DFT results

With PBEsol, we obtain for Mg2Ga3AlO8 (space group R3m, no. 160) (remark: without LO-TO splitting) a highest optical phonon frequency at Γ of 712 1/cm.
Calculations on CaGa2O4 (space group Fd-3m) with PBEsol yield a K0 of 157 GPa.
Calculations on LiMgIrSn (space group F-43m, no. 216) with PBEsol yield an average volume per atom of 16.0 A^3/atom.
Calculations on SrZn2Ga3 (space group P6/mmm, no. 191) with PET-OMat-S (machine-learned potential) yield a formation energy per atom of -0.26 eV/atom.
With evGW@r2SCAN, we obtain for In7AlAs8 (space group F-43m, no. 216) a calculated Eg (direct) of 0.630 eV.
With mBEEF, we obtain for Pd3Cu2In (space group P-6m2, no. 187) a density of states within about 0.2 eV of the Fermi energy of 0.934 states/eV per atom.
With r2SCAN+rVV10, we obtain for SnPb2O4 (space group P1, no. 1) a cell parameter a of 5.064 angstrom, a cell parameter along the b axis of 5.842 angstrom, a c of 8.378 angstrom, a density of 8.053 g/cm³, a mean NN distance of 2.104 angstrom and a shortest Pb–neighbor distance in the first coordination shell of 2.156 angstrom.
Calculations on Hf2PdNi3Al2 (space group P-4m2) with optB86b-vdW yield a formation energy per atom of -0.67 eV/atom.
Calculations on K3LaY2Te6 (space group C2/m, no. 12) with HSEsol yield a calculated E_gap of 1.97 eV.
With r²SCAN, we obtain for Be8Se7O (space group P3m1, no. 156) a hole effective mass (harmonic mean over directions) of 0.475 m0, a highest Gamma-point phonon wavenumber of the calculated cell of 605.7 1/cm and a ΔH_mix relative to BeO (P63mc) and BeSe (P63mc) of 143.2 meV/atom.
Calculations on LuScTe2BrCl (space group Pmm2) with r2SCAN+D3(BJ) yield an average volume per atom of 31.0 A^3/atom.
With r²SCAN, we obtain for LaNiO2 (space group P4/mmm, no. 123) (-1% equibiaxial strain in (100)) (remark: doubtful) a lowest Γ-point phonon frequency excluding acoustic modes (imaginary reported as negative) of 92.61 1/cm.
Calculations on Sr2SnS3 (space group C2/c, no. 15) with optB86b-vdW (remark: doubtful) yield a conduction-band effective mass of 0.40 m0.
With AM05, we obtain for RbScO2 (space group P63/mmc, no. 194) a one-third of the trace of the high-frequency dielectric tensor of 4.091, a long-wavelength index of refraction (isotropic average) of 2.023 and a birefringence Δn (ne − no) of -0.128.
With MACE-MPA-0 (machine-learned potential), we obtain for GeO2 (germania) (space group I41/amd, no. 141) a lowest Γ-point phonon frequency excluding acoustic modes (imaginary reported as negative) of 185.6 1/cm.
Calculations on MgZn5O6 (space group P-3m1, no. 164) (3 GPa) with HSE06 yield a calculated Eg (direct) of 3.215 eV.
With HSE06+D3, we obtain for BiNO2F6 (space group Cmmm) (remark: doubtful: two programs disagree under rVV10) a calculated E_gap of 5.26 eV.
Calculations on Rh3Zn2Sb (space group P-3m1, no. 164) with BEEF-vdW yield a formation energy per atom of -0.44 eV/atom.
Calculations on CsK2RbAu2P2 (space group Pm) (+2% biaxial strain in the (001) plane) with HSE06 yield a calculated E_gap of 1.52 eV.
With LDA, we obtain for Ti3Ru4Ta (space group Pmmm) a density of states within about 0.2 eV of the Fermi energy of 0.484 states/eV per atom.
Calculations on Ti2PtIn (space group P4/mmm, no. 123) with SevenNet-l3i5 (machine-learned potential) yield a K0 of 136 GPa.
Calculations on BaS2 (barium disulfide) (space group I4/mcm, no. 140) (+1.5% equibiaxial strain in (001)) with HSE06 yield a calculated Eg (direct) of 2.771 eV.
With r2SCAN+SOC, we obtain for IrPtSn4 (space group P4/mmm, no. 123) (-0.8% equibiaxial strain in (001)) an average volume per atom of 21.8 A^3/atom.
Calculations on InGa2AlSbAs3 (space group Amm2, no. 38) with PET-MAD-S 1.6 (machine-learned potential) yield a K0 of 58 GPa.